Simulation summary

At the r²SCAN level, AgLaSn [P63/mmc] (on the lattice of MgLaSn) shows a mean nearest-neighbor separation of 3.074 angstrom and a ⟨d⟩ from the Ag site to its 3 NNs of 2.875 angstrom.
According to r²SCAN, V3Mo2 [I4/mmm] (on the lattice of Ti3Mo2) has a mean nearest-neighbor separation of 2.734 angstrom and a ⟨d⟩ from the V site to its 14 NNs of 2.946 angstrom.
At the r²SCAN level, SnRu$_2$Hf [Fm$\bar{3}$m] (cell parameters taken from TiRu$_2$Sn) shows a mean nearest-neighbor separation of 2.707 angstrom and a ⟨d⟩ from the Hf site to its 8 NNs of 2.707 angstrom.
At the r²SCAN level, AuBO$_2$ [Cc] (cell parameters taken from AgBO$_2$) shows a mean nearest-neighbor separation of 1.540 angstrom and a ⟨d⟩ from the Au site to its 2 NNs of 2.073 angstrom.